Computed values

Crystal	Space group	Method	Average distance from Eu to its 6 nearest neighbors [angstrom]	Average distance from Bi to its 6 nearest neighbors [angstrom]
Na3EuBi2S6	C2/m	PBEsol	2.807	2.803